DFT results

bare Si(100), with buckled dimers (p(2×2)), reaction AlMe3 → AlMe2* + Me* (dissociative adsorption), 1.18 nm² supercell
functional: r²SCAN+rVV10
new Al-Si bond length in the product: 2.43 angstrom
new C-Si bond length in the product: 1.88 angstrom